{"formula": "Ti5Al2C3", "sg": "R-3m", "xc": "r²SCAN", "ρ × λ (worst axis) [×10⁻¹⁶ Ω m²]": 77.5}
{"formula": "rhombohedral Sc₄RhPt₂Zn", "sg": "R3̄m, no. 166", "xc": "r²SCAN", "ρ × λ (worst axis) [×10⁻¹⁶ Ω m²]": 14.4}